Computed values

[HSE06 on r2SCAN geometries] amorphous InGaZnO4 generated with a cooling rate of 3 K/ps, O atom (bonded to 3 In and 1 Ga; to 3 In without the defect; 2.74 Å from the defect) at interstitial H (charge -1; as H on metal; nearest metals Zn at 1.6 Å, In at 1.8 Å, In at 3.4 Å, In at 3.4 Å and Zn at 3.4 Å) (remark: such values missed their lab check; a learned potential made the glass; usually not the lowest form at this charge; includes a lasting rearrangement of the glass): C_Q(¹⁷O) = 2.41 MHz
[HSE06 on r2SCAN geometries] amorphous indium gallium zinc oxide with an atomic ratio of In:Ga:Zn = 2:3:1, O atom (bonded to 2 In and 1 Ga at 1.87 to 2.09 Å), defect-free quenched configuration #1 (remark: such values missed their lab check; a learned potential made the glass): C_Q(¹⁷O) = 5.88 MHz
[HSE06 on r2SCAN geometries] amorphous indium gallium zinc oxide with an atomic ratio of In:Ga:Zn = 2:2:1, O atom (bonded to 2 Ga and 1 Zn at 1.85 to 2.00 Å), defect-free quenched configuration #1 (remark: such values missed their lab check; a learned potential made the glass): C_Q(¹⁷O) = 5.36 MHz
[LAK on r2SCAN geometries] amorphous In-Ga-Zn oxide (In:Ga:Zn = 1:1:2), O atom (bonded to 2 In and 2 Zn at 2.03 to 2.12 Å), defect-free, quenched sample 6 (remark: such values missed their lab check; a learned potential made the glass): C_Q(¹⁷O) = -2.95 MHz